Crystal & System & Method & Remark & Result \\
\hline
a-InGaZnO (In:Ga:Zn = 2:1:2) & In atom (neighbours O at 2.03, 2.12, 2.27, 2.34 and 2.53 Å; H at 1.80 Å; nearest metal Ga at 3.08 Å; 1.8 Å from the defect) at an O vacancy with one H 3.5 Å away (charge -1; as H on metal; the missing O was bonded to 2 In and 1 Zn; the metals nearest to the vacant site are In at 1.6 Å, Zn at 1.7 Å, Zn at 1.8 Å, In at 3.6 Å and Zn at 4.0 Å) & r2SCAN ΔSCF & not checked against measurements; a learned potential made the glass; metals trap two of the electrons, and in HSE06 such forms are almost never as stable as charge +1; without the cell's charged background, about 0.2 eV higher per unit of positive charge & E_B(In 3d) − ⟨E_B(In 3d, defect-free film)⟩ 0.14 eV \\
(Nd, Al) co-substituted perovskite SrTiO3 (3 Nd on Sr sites and 3 Al on Ti sites per 8 formula units) & one quasi-random cell, stress-free & r2SCAN+rVV10 & not checked against measurements & ΔE_f w.r.t. 0.625 SrTiO3 + 0.375 NdAlO3 (both perovskite) 79.8 meV per formula unit \\
bare cubic TaN(100), distorted & N atom (bonded to 2 C and Ta, and to Ta of the surface; N-C 1.47 Å, N-Ta 2.49 Å, N-surface Ta 2.23 Å) of intact adsorbed Ta(NMe2)5, coverage 0.65 per nm² & RPBE ΔSCF on r2SCAN+rVV10 geometries & not checked against measurements; the thin slab distorts; the surface is metastable, as it has a lower form; partly dissociated, with a bond stretched by over 18%; the slab is probably too thin, so it may be 0.4 eV off & core-level N 1s binding-energy shift (relative to N bonded to 2 C and Ta in gaseous Ta(NMe2)5, a mean over 5 such atoms, after adding the adsorbate-free surface's work function) -0.82 eV \\
amorphous ternary oxide containing indium and gallium in a mole ratio of 1 to 5 & Ga atom (bonded to 5 O and 1 H; to 6 O without the defect; 2.19 Å from the defect) at an O vacancy holding one H (charge -1; as H on metal; the missing O was bonded to 3 Ga; nearest metals Ga at 2.0 Å, Ga at 2.2 Å, Ga at 2.2 Å, Ga at 3.4 Å and In at 3.5 Å) & r2SCAN meta-GGA & not checked against measurements; a learned potential made the glass; it may ionize in a larger cell; metals trap two of the electrons, and in HSE06 such forms are almost never as stable as charge +1; without the cell's charged background, about 0.2 eV higher per unit of positive charge; with the core hole its sign may differ & Ga 1s XPS binding energy shift (initial-state approximation) referenced to the mean of all Ga sites in the defect-free film -0.28 eV; change in the atom's initial-state Ga 1s binding energy on introducing the defect 0.39 eV \\
gas-phase dissociative ionization AlBr3(thf) + e⁻ → AlBr3 + C4H8O⁺ + 2 e⁻ & thf: tetrahydrofuran & CCSD(T)//ωB97X-D3(BJ) & not checked against measurements & minimum energy thermochemically required for the reaction at 0 K 11.00 eV \\
alpha-quartz SiO2 & fluorine–hydrogen complex (F_O–H_i), net spin 1 μB at charge +1 and 0 μB at charge 0 & r2SCAN + one-dimensional multiphonon theory with HSE06 coupling & one charge is never the lowest (negative U); one vibration describes it poorly; other routes probably dominate; such values missed their lab check badly, and real capture can be far faster & direct NMP electron capture cross section, 300 K, charge state +1 6.8e-22 cm² \\
free-standing (101) slab of polar orthorhombic (Pca21) HfO2 with 8 cation layers & polar axis c, with 3 HCl taken up on each face per 36 Å² cell & LDA on r2SCAN+rVV10 geometries & not checked against measurements; includes the effect of the field from its faces' net charge; the bare film is only metastable; it may have no barrier to the lower form; only metastable & energy of adsorption on the initially bare film, per HCl (negative when energetically favoured) -1.776 eV \\
unsupported (-111) nanosheet comprising 6 cationic layers of m-ZrO2 (P21/c) & with 2 H2O taken up on each face, doped with 1 Si for Zr per 44 Å² cell, dopants in the second cation layer & r2SCAN+rVV10 & not checked against measurements; sensitive to the arrangement of H; the k-mesh can miss a band edge & vacuum level on the side nearer the dopants minus the valence band edge energy 6.06 eV; ionization energy (IE) on the side opposite the dopants 6.64 eV; electron affinity (EA) at the face closest to the dopants 1.92 eV; E_EA at the face opposite the dopant side 2.50 eV; calculated band gap E_g (counting any surface states) 4.14 eV \\
surface reaction Co(PF3)3_ads → Co(PF3)2_ads + PF3_ads at the Co/Si-terminated (110) surface of CoSi2 & - & optB88-vdW//rev-vdW-DF2 & this method puts whole depositions too far uphill & ΔE_rxn (species adsorbed separately) -0.28 eV \\
argutite (GeO2) & arsenic–vacancy complex (As_Ge–V_O), charge 0, spin 1/2, about Cs symmetry, nucleus: O with 1 As at 1.90 Å and 2 Ge at 1.90 to 1.95 Å, 4.38 Å from the atom with the most spin & DD-PBE0 on HSE06 geometries & this charge is never the stable one & ¹⁷O Fermi contact term -17.3 MHz; ¹⁷O anisotropic hfi parameter (A∥ − a)/2 -3.08 MHz; ¹⁷O quadrupolar coupling constant C_Q 8.82 MHz; Voronoi spin population of the atom 0.018 electrons \\
a-InGaZnO (In:Ga:Zn = 5:1:6) & Zn atom (bonded to 4 O; 3.08 Å from the defect) at interstitial H (charge -1; as a hydroxyl; nearest metals Ga at 2.4 Å, In at 2.5 Å, Ga at 2.5 Å, Zn at 2.6 Å and Zn at 2.6 Å) & r2SCAN meta-GGA & not checked against measurements; a learned potential made the glass; it may ionize in a larger cell; metals trap two of the electrons, and in HSE06 such forms are almost never as stable as charge +1; includes a lasting rearrangement of the glass; without the cell's charged background, about 0.2 eV higher per unit of positive charge; with the core hole its sign may differ & Zn 1s XPS binding energy shift (initial-state approximation) referenced to the mean of all Zn sites in the defect-free film -0.23 eV; change in the atom's initial-state Zn 1s binding energy on introducing the defect -0.20 eV \\
transition state 2 for aqueous-phase rupture of the Si–O bond by H₂O with NH3 assistance in a Si(OSiH3)3-OSiH3 cluster representing SiO2 & 3 further explicit waters, etchant at 1 mol/L, associative path; at this point: Si-O breaks & ωB97M-V/SMD//B3LYP-D4 & - & Si-O Wiberg bond order (bond to the leaving group) 0.19; q_IAO(central Si) 1.88 e; partial charge on the leaving oxygen from intrinsic atomic orbital analysis -1.02 e \\
clean W(110) & C atom (bonded to 2 H and 2 C; one of 2 alike) of intact adsorbed BuOH, coverage 0.88 per nm² & RPBE ΔSCF on r2SCAN+rVV10 geometries & not checked against measurements & core-level C 1s binding-energy shift (relative to C bonded to 2 H and 2 C in gaseous BuOH, a mean over 2 such atoms, after adding the adsorbate-free surface's work function) -0.64 eV \\
fluorinated bixbyite In2O3(111), with 10.1 F per nm² & recoil ejection of O from the surface, kick along the outward normal to the O atom, which has 4 O-In bonds to the surface and lies 2.36 Å below the highest atom, 1.78 nm² cell at 0 K, one trajectory after a recoil of 8.522 eV & r2SCAN molecular dynamics & - & strongest attractive force pulling the oxygen atom back towards the surface 4.76 eV/Å; height of the O atom above its initial position when the force peaks 1.69 Å; outgoing angle θ_out measured from the normal as the O gets clear of the surface 27 degrees; lateral kinetic energy of the O atom as it clears the surface 0.10 eV; lattice kinetic energy as the departing O atom clears the slab 0.89 eV; largest slab-atom displacement at the moment the ejected O comes clear 0.53 Å \\
reaction Co(iPr-amd)2* → Co(iPr-amd)* + iPr-amd* on Co/Si-terminated CoSi(100) precovered with 1.9 N(CH3)2 per nm² & 1.56 nm² cell, iPr-amd: N,N'-diisopropylacetamidinate & optB88-vdW//rev-vdW-DF2 & the same calculation in rev-vdW-DF2 missed its lab check on clean surfaces' barriers; the barrier may be far too high, as the path may not begin at the reactant's lowest pose; the surface itself rearranges; the layer rearranges into a higher form than its reference, and a lower one may exist; the clean surface was searched harder than the layer; only an estimate, as no saddle converged; the clean surface's value is doubtful; it binds differently on the clean surface & E_TS(covered) − E_TS(clean), both relative to the gas phase 3.52 eV \\
hydroxylated rutile SnO2(110), with 4.7 terminal OH and 4.7 bridging OH per nm² & ordered monolayer of the silanetriol C4H12O3Si (O-H* + R-Si(OH)3 → O-Si(OH)2R* + H2O, R = butyl), 3.11 molecules per nm², 2 per cell & optB88-vdW on rev-vdW-DF2 geometries & not checked against measurements; sensitive to the slab's thickness; the silanes aren't cross-linked; includes a rearrangement of the surface & average reaction energy per adsorbate (uncoated surface and gas as reference, negative = favourable) -0.97 eV \\
reaction Sc(acac)3* → Sc(acac)2* + acac* on Al/Sc-terminated Al3Sc(111) precovered with 6.9 H per nm² & 2.03 nm² cell, acac: acetylacetonate & RPBE//rev-vdW-DF2 & the search may have missed a lower arrangement of the layer; DFT didn't follow the whole path & energy of the activated complex relative to the reactant in the gas phase 2.22 eV; E_TS(covered) − E_TS(clean), both relative to the gas phase 1.27 eV \\
reaction Ru(CH3)Cp(CO)2* → Ru(CH2)Cp(CO)2* + H* on Ru(0001) precovered with 10.1 H per nm² & 1.59 nm² cell & harmonic transition-state theory on r2SCAN+rVV10//rev-vdW-DF2 & the same calculation in rev-vdW-DF2 missed its lab check on clean surfaces' barriers; the search may have missed a lower arrangement of the layer; may be too fast, as any rise to the separated fragments isn't counted & log₁₀ of the forward rate constant k_f (s⁻¹) at 200 °C 9.3; log₁₀ of the forward rate constant k_f (s⁻¹) at 300 °C 10.0; log₁₀ of the forward rate constant k_f (s⁻¹) at 400 °C 10.4; log10 γ (reaction probability per gas-phase collision with the surface, no blocking by the layer, 300 °C) 0.0 \\
MoSSe bilayer at 50% of the way from AbA BcB to AbA CaC stacking, upper layer S-Mo-Se and lower layer Se-Mo-S (bottom to top) & at -2% biaxial strain, sites lettered from the bottom, anions in capitals & optB86b-vdW & not checked against measurements; sensitive to the choice of valence shells & total energy minus that of the AbA BcB stacking sequence 15.60 meV per unit cell; spacing of the atomic planes bounding the van der Waals gap 3.140 Å \\
layer of (100)-oriented o-Hf0.5Zr0.5O2 with an amorphous SiO2 underlayer & added Al atom (bonded to 4 O at 1.74 to 1.84 Å; 1.2 Å into the orthorhombic Hf0.5Zr0.5O2 from the interface) at an O vacancy with 2 Al in place of Hf and Zr beside it (charge -2; 1.0 Å into the orthorhombic Hf0.5Zr0.5O2 from the interface) in a stack & HSE06 ΔSCF & atoms' shifts narrowly missed their lab check; one small model of the interface; the alloy is an ordered stand-in & core-level Al 2p binding energy (from the valence band maximum of orthorhombic Hf0.5Zr0.5O2, calibrated to one measured line) 70.94 eV \\
H abstraction from BH3* forming BH2* and H* on Rh(111) functionalized with 1.9 acac per nm² & 1.57 nm² cell, acac: acetylacetonate & harmonic transition-state theory on RPBE//rev-vdW-DF2 & - & log₁₀ of the forward rate constant k_f (s⁻¹) at 200 °C 12.2; log₁₀ of the forward rate constant k_f (s⁻¹) at 300 °C 12.4; log₁₀ of the forward rate constant k_f (s⁻¹) at 400 °C 12.6; log10 of the reverse reaction rate per site in s⁻¹ at unit coverages and 300 °C 10.8 \\
reaction Ti(N(CH3)2)3(Cp)* → Ti(CH3NCH2)(N(CH3)2)2(Cp)* + H* on Si-terminated C54-TiSi2(111) precovered with 4.4 I per nm² & 1.82 nm² cell & RPBE//rev-vdW-DF2 & - & energy of the activated complex relative to the reactant in the gas phase 2.01 eV \\
H-covered Au(100) at a coverage of 8.9 H atoms/nm², starting from the clean surface & 1.34 nm² cell & r2SCAN+rVV10 & from a provisional projection & mean ICOHP per H–Au bond, added H with 2 Au neighbours -2.04 eV; mean ICOBI per H–Au bond, added H with 2 Au neighbors 0.29 \\
ferroelectric o-phase (Pca21) Hf0.5Zr0.5O2 (001) layer between two grounded Ti-terminated TiN (111) contacts & 8 cation planes thick, ordered alloy, rock-salt TiN strained to fit the film, single domain, polarization counted from cubic fluorite, with Ge in place of all the outermost cations at its top interface, polarized away from the top interface & r2SCAN+rVV10 & not checked against measurements; an interface reacted; the film became distorted at an interface & out-of-plane polarization at the film center normalized to the bulk value 60 % \\
a 4-atom Ni cluster on bare Si(100), with buckled dimers (p(2×2)) & lowest form found, unreacted with the surface & rev-vdW-DF2 & the same calculation in r2SCAN+rVV10 missed its lab check; an atom lies within the surface; the lowest form lies wholly beneath the top layer; rests on an intact structure that is metastable against reacting with the surface; the flat form may be barely stable, or a saddle; the flat form isn't level & energy per metal atom referenced to the bulk phase of the metal 0.01 eV \\
amorphous ternary oxide containing indium and gallium in a mole ratio of 1 to 2 & In atom (with a share of the trapped electrons; neighbours O at 2.09, 2.14 and 2.22 Å; nearest metal In at 2.83 Å; 1.82 Å from the defect) at an O vacancy holding one H (charge -1; as H on metal; the missing O was bonded to 2 In and 2 Ga; nearest metals In at 1.8 Å, Ga at 2.0 Å, In at 2.1 Å, Ga at 2.5 Å and Ga at 3.7 Å) & LAK ΔSCF on r2SCAN geometries & not checked against measurements; a learned potential made the glass; metals trap two of the electrons, and in HSE06 such forms are almost never as stable as charge +1; without the cell's charged background, about 0.2 eV higher per unit of positive charge & E_B(In 3d) − ⟨E_B(In 3d, defect-free film)⟩ -0.65 eV \\
reaction Ir(MeCp)(chd)* → Ir(chd)* + (MeCp)* on Ir(211) precovered with 5.5 H per nm² & 1.82 nm² cell, chd: 1,3-cyclohexadiene & rev-vdW-DF2 & this method missed its lab check on clean surfaces' barriers; it binds differently on the clean surface & E_TS(covered) − E_TS(clean), both relative to the gas phase 0.67 eV \\
the reaction CH3CH2OH* → CH3CHOH* + H* on Mo(110) precovered with 8.9 Cl per nm² & 1.12 nm² cell & r2SCAN+rVV10//rev-vdW-DF2 & not checked against measurements; the layer rearranges into a higher form than its reference, and a lower one may exist; an adsorbed state may be short-lived & ΔE_rxn (species adsorbed separately) 1.17 eV \\
wurtzite GaN & boron–beryllium complex (B_Ga–Be_i), charge 0, C1 but nearly Cs symmetry, local vibrational mode: the 2nd highest of 13 & RPBE at r2SCAN's lattice & - & ω_harm 1000 cm^-1 \\
Pca2₁ ZrO2 with La on 6.25% and Nb on 6.25% of the cation sites & clamped to the polar phase's (001) plane at +2% biaxial strain, in its own lowest orientation, one quasi-random Zr28La2Nb2O64 cell & r2SCAN+rVV10 & - & effective coordination number of oxygen 3.2; average bond length of O 2.146 Å \\
gas-phase redistribution reaction Al(CH3)F2 + Al(CH3)3 → 2 Al(CH3)2F & - & ωB97X-D3(BJ) & - & entropy of reaction at 298 K and 1 bar 18.6 J/(mol K); ZPE correction to ΔH_rxn -0.1 kJ/mol \\
one Se atom on free-standing graphene with a 21.8° tilt boundary of pentagons and heptagons & where it lands & r2SCAN+rVV10 & - & distance along the surface normal from the sheet mid-plane 2.18 Å; Se Bader charge 0.01 e; site-projected magnetic moment of Se inside its PAW sphere 0.00 Bohr magnetons; distance from the guest Se to the nearest C atom in the sheet 2.04 Å; displacement of the most displaced sheet atom 0.76 Å; total m_spin 0.00 Bohr magnetons \\